Computed values

Si dangling bond (backed by three C) with N in place of the Si near the interface of SiO2 on the polar faces of 4H-SiC (model 2), d = 0.8 Å into 4H-SiC, interface 1: SiO2/Si-face 4H-SiC(0001) | TASK (remark: one site in one model; one charge is only metastable; the same calculation in HSE06 missed its lab check) | trap energy E_T − E_V for the +2/+1 transition, with E_V of 4H-SiC -0.48 eV | trap energy E_T − E_V for the -1/-2 transition, with E_V of 4H-SiC 3.08 eV
V_C near the interface of Al2O3 on the 4H polytype of SiC, (0001) face, 5.9 Å from interface 2 toward the 4H-SiC bulk, C face (000-1) of 4H-SiC in contact with Al2O3, Si-coordinated site, CN = 4 | HISS (remark: one site in one model; the same calculation in HSE06 missed its lab check) | trap energy E_T − E_V for the +2/+1 transition, with E_V of 4H-SiC 1.93 eV | trap energy E_T − E_V for the +1/0 transition, with E_V of 4H-SiC 2.05 eV | trap energy E_T − E_V for the 0/-2 transition, with E_V of 4H-SiC 3.23 eV